{"compound": "hexagonal TiZrGe", "space_group": "P-62m, No. 189", "system": "at 10 GPa", "method": "PBEsol+DMFT", "largest lasting moment of a d shell in the paramagnet [μB]": 0.185, "largest instantaneous moment of a d shell [μB]": 1.636, "mass enhancement of the quasiparticles": 1.153}
{"compound": "orthorhombic Cr2BaO5", "space_group": "Pmmn, No. 59", "method": "r2SCAN", "remark": "doubtful", "mean electron effective mass [electron masses]": 5.39}
{"compound": "B2NSb", "system": "nanosheet, +1.5% biaxial strain in its plane", "method": "LDA", "remark": "doubtful: the gap is so narrow that the bands may be crossed or inverted", "calculated smallest direct gap [eV]": 0.144}
{"compound": "VSSe", "space_group": "Cm", "system": "spins ferromagnetic", "method": "r2SCAN+D3(BJ)", "largest spin moment on one atom [μB]": 1.106}